First-principles data

r²SCAN+SOC predicts that Ba2ZrSnO6 (Fm-3m) (remark: doubtful: the cell and its end members may not have kept one structure) has a mixing enthalpy with respect to I4/mcm BaZrO3 and I4/mcm BaSnO3 of -25.31 meV atom⁻¹.